1. beta-Ga2O3 (space group C2/m): an optimally tuned hybrid (PBE-based) tuned short-range Fock exchange fraction α 27.5 %, quadratic spread of the Wannier function used to tune the functional 1.05 Å²
2. monoclinic Mg<sub>2</sub>CdBe<sub>2</sub>Te<sub>5</sub> (space group P2<sub>1</sub>): an optimally tuned hybrid (PBE-based) tuned short-range Fock exchange fraction α 39.8 %, quadratic spread of the Wannier function used to tune the functional 2.85 Å²
3. BaSc2Te4 (space group P2/m): an optimally tuned hybrid (PBE-based) tuned short-range Fock exchange fraction α 34.5 %, quadratic spread of the Wannier function used to tune the functional 3.20 Å²
4. triclinic sodium teflate (space group P1): an optimally tuned hybrid (PBE-based) tuned short-range Fock exchange fraction α 32.4 %, quadratic spread of the Wannier function used to tune the functional 1.54 Å²
5. orthorhombic Be<sub>2</sub>SnSiP<sub>4</sub> (space group Pmn2<sub>1</sub>): an optimally tuned hybrid (PBE-based) tuned short-range Fock exchange fraction α 23.6 %, quadratic spread of the Wannier function used to tune the functional 2.94 Å²
6. monoclinic Ba<sub>3</sub>Cu<sub>2</sub>ScInO<sub>5</sub>Te<sub>2</sub> (space group C2/m): an optimally tuned hybrid (PBE-based) tuned short-range Fock exchange fraction α 31.8 %, quadratic spread of the Wannier function used to tune the functional 3.24 Å²
7. Ca2As2O7 (space group P41212): an optimally tuned hybrid (PBE-based) tuned short-range Fock exchange fraction α 31.0 %, quadratic spread of the Wannier function used to tune the functional 0.93 Å²
8. BiSc2SbO8 (space group P2): an optimally tuned hybrid (PBE-based) tuned short-range Fock exchange fraction α 25.8 %, quadratic spread of the Wannier function used to tune the functional 1.00 Å²
9. orthorhombic BaSrTiO<sub>4</sub> (space group Pnma): an optimally tuned hybrid (PBE-based) tuned short-range Fock exchange fraction α 23.5 %, quadratic spread of the Wannier function used to tune the functional 1.44 Å²
10. YAP (yttrium orthoaluminate): an optimally tuned hybrid (PBE-based) tuned short-range Fock exchange fraction α 30.5 %, quadratic spread of the Wannier function used to tune the functional 1.11 Å²
11. triclinic Ca<sub>5</sub>Ag<sub>12</sub>CdTe<sub>12</sub> (space group P-1): an optimally tuned hybrid (PBE-based) tuned short-range Fock exchange fraction α 32.3 %, quadratic spread of the Wannier function used to tune the functional 3.19 Å²
12. trigonal BaSr<sub>2</sub>BiI<sub>3</sub> (space group P3<sub>1</sub>21): an optimally tuned hybrid (PBE-based) tuned short-range Fock exchange fraction α 36.8 %, quadratic spread of the Wannier function used to tune the functional 5.00 Å²